Crystal, Case, Method, Remark, "E_slab+ads − E_slab − E_ads,free [eV]"
"EtSH adsorbed on Ge(100)-(2×1), with one Cl on each dimer atom", "coverage 0.78 per nm², intact", RPBE-D3//r2SCAN+rVV10, not checked against measurements, -0.25